| Formula | Symmetry | Functional | Remark | Electron effective mass [m0] |
|---|---|---|---|---|
| hexagonal InBa3N3 | P63/m | TASK | - | 0.36 |
| rhombohedral SnGeS3 | R-3 | TASK | doubtful | 0.83 |
| LiFeF6 | R-3 | DFT (LDA) | doubtful | 2.83 |
| monoclinic Pd4YLa3O10 | Pm | DFT-PBEsol | - | 1.24 |
| AlGeP | P3m1 | DFT-PBEsol | - | 0.34 |
| cubic IrSrCsH6 | F-43m | AK13 | doubtful | 2.24 |
| orthorhombic IrCuSiS4 | Imma | optB88-vdW | - | 0.44 |
| ScIn3AlN5 | R3m | BLYP | - | 0.15 |
| monoclinic Sn4Cs4Br5Cl7 | Pm | DFT (r2SCAN) | doubtful | 0.83 |
| rhombohedral TaCs3SeTe3 | R3m | DFT (r2SCAN) | - | 1.00 |
| trigonal BiGaCl6 | P312 | rVV10 | - | 0.80 |
| SnSi4C5 | P3m1 | DFT (LDA) | - | 0.34 |
| monoclinic Tl2TeSeO6F2 | Pm | DFT (r2SCAN) | - | 0.62 |
| monoclinic Hg3CdTe2Se2 | C2 | HISS | - | 0.04 |
| CsKBi2O4 | C2 | DFT-PBEsol | - | 0.70 |
| rhombohedral Li6SrF8 | R-3 | DFT (r2SCAN) | - | 0.69 |